Computed values

* bare Mo(110) versus β-Si3N4(0001) with 6.0 OH and 6.0 NH per nm², initial uptake of MoCl5 with no inhibitor, precursor at 10 Pa: transition-state theory on optB88-vdW//r²SCAN+rVV10 (no better than guessing on published processes) (remark: r2SCAN+rVV10 missed its lab check on sticking probabilities; first steps on ideal surfaces, not a film's selectivity; the limits are for a further step that takes 1 s or no time; the slab has a lower form; this approach missed its lab check on selectivity; uptake on Mo(110) may be too high; uptake on hydroxylated Si3N4 may be too high) lower limit of log10 of the uptake rate on Mo(110) over that on hydroxylated Si3N4 (250 °C) 0.0, upper limit of log10 of the uptake rate on Mo(110) over that on hydroxylated Si3N4 (250 °C) 4.1